First-principles data

Q: What does hybrid DFT (HSE06) give for a neutral Br-on-Cl antisite defect in Cs₂TeCl₄Br₂ (I4/mmm) (36-atom simulation cell)?
A: The mean outward displacement of first-shell atoms from the defect site is 0.023 Å and the maximum displacement of a host atom from its unrelaxed position is 0.039 Å.

Q: What does HSE06+D3(BJ) give for GeS₂ (P4₂/nmc)?
A: The calculated widest DOS gap near the Fermi level EF is 2.358 eV and the calculated energy of the lowest unoccupied state relative to the highest occupied state is 2.358 eV.
Experiment gives GeS2 (phase not stated) a band gap of 3.4 eV.

Q: What does hybrid DFT (HSE06) give for S on the Te site (site 3 of 3) in MgTe (R3m) (1 out of 12)?
A: The calculated widest DOS gap near the Fermi level EF is 3.068 eV and the calculated energy of the lowest unoccupied state relative to the highest occupied state is 3.068 eV.
When undoped MgTe (phase not stated) is measured, the band gap is 3.5 eV (approximate).

Q: What does DFT (r2SCAN) give for the (101) face of V₅RhPt₄ (P4/mmm) (thickness t = 10.6 Å)?
A: The DOS near EF (about ±0.2 eV) is 0.925 states/eV per atom.

Q: What does PBEsol+DMFT give for Sc₈MnFeAl₆ (I4/mmm)?
A: The maximum PM-phase persistent d-shell moment is 2.913 μ_B and the largest instantaneous d-electron local moment is 3.208 μ_B.

Q: What does DFT-PBEsol give for a neutral O vacancy in Ba2CdTeO6 (Fm-3m) (30-atom cell)?
A: The calculated energy of the lowest unoccupied state relative to the highest occupied state is 0.000 eV.

Q: What does DFT-PBEsol give for CaY₂AlO (P4/mmm)?
A: The DOS near EF (about ±0.4 eV) is 0.428 states/eV per atom.

Q: What does OFR2 give for the (101) face of MgLa₂P₂ (P4/mbm) (thickness t = 10.6 Å)?
A: The valence band maximum below the vacuum level is 3.03 eV.

Task: estimate the SevenNet-l3i5 (machine-learned potential) result for a neutral vanadium-on-Pt antisite defect (site 1 of 5) in TaVPt₁₄ (P4/mmm) (32-atom cell, chemical potentials of the pure elements).
Answer: ΔEf -1.79 eV

Task: estimate the AM05 result for a neutral Rh-on-Sb antisite defect in LaRhNiSnSb (P4/nmm) (30-atom simulation cell).
Answer: DOS near EF (about ±0.4 eV) 0.675 states/eV per atom

Q: What does optB88-vdW give for Pt on the Nb site in NbO (Pm-3m) (1 out of 12)?
A: The DOS near EF (about ±0.4 eV) is 0.434 states/eV per atom.

Q: What does DFT (r2SCAN) give for a neutral H interstitial in CaAu2 (Imma) (24-atom cell, Ca-rich)?
A: The ΔEf is 0.35 eV.

Q: What does optPBE-vdW give for the (110) face of IrCoCuAl (F-43m) (thickness t = 6.2 Å)?
A: The electron work function is 5.05 eV.

Q: What does r2SCAN+SOC give for the (10-10) face of YIrBi (P-62m) (thickness t = 13.1 Å)?
A: The electron work function is 3.23 eV.

Task: estimate the PET-OMat-S (machine-learned potential) result for BaRhAg₂In₄ (R-3m).
Answer: bulk elastic modulus 51 GPa

Task: estimate the hybrid DFT (HSE06) result for a neutral Ca vacancy (next to 3 Ca, 1 Mg and 12 Pd) in Ca3MgPd8 (P1) (36-atom cell, from the pure elements) (remark: doubtful: it includes the strain energy of another functional's geometry).
Answer: ΔEf 2.15 eV

Q: What does vdW-DF2 give for the (10-10) surface of MnNi3Ga2 (P-3m1) (10.5 Å film)?
A: The electron work function is 4.98 eV.

Q: What does DFT (r2SCAN) give for Au on the Co site (next to 8 Co and 4 Fe) in FeCo₂Ni₂ (I4mm) (1 out of 18)?
A: The cell length a is 2.491 Å, the c-axis lattice parameter is 17.77 Å, the average bond length at the dopant site (12 nearest neighbors) is 2.576 Å and the volumetric strain based on volume per atom is 1.547 %.

Q: What does SCAN give for a neutral vacancy on the Ru sublattice in RuFeP₄ (P2/m) (24-atom simulation cell)?
A: The calculated energy of the lowest unoccupied state relative to the highest occupied state is 0.000 eV.

Task: estimate the MACE-MPA-0 (machine-learned potential) result for a neutral O interstitial in Sc2GeTe (R-3m) (28-atom cell, from the pure elements).
Answer: ΔEf -2.89 eV

Q: What does DFT (LDA) give for Lu substituting for Y in CaYIr4 (F-43m) (1 in 4)?
A: The substitutional energy is 0.11 eV.

Task: estimate the optB88-vdW result for RbAuO (I4/mmm).
Answer: elastic stiffness c44 10.22 GPa, Voigt-Reuss-Hill Poisson ratio ν_VRH 0.312, longitudinal sound velocity vl (polycrystalline) 2.906 km s⁻¹, transverse wave speed cT in a polycrystalline solid 1.519 km s⁻¹ and Debye temperature from elastic constants 176.2 K

Q: What does r2SCAN+SOC give for a neutral Hf vacancy (site 2 of 2) in Hf2TiMo3N6 (P1) (36-atom cell)?
A: The DOS near EF (about ±0.4 eV) is 0.353 states/eV per atom.

Task: estimate the DFT (r2SCAN) result for In substituting for Sn in CaMn2SnO6 (R3) (1 in 4).
Answer: total magnetic moment per cell 31 μ_B and highest spin moment of any atom 3.809 μ_B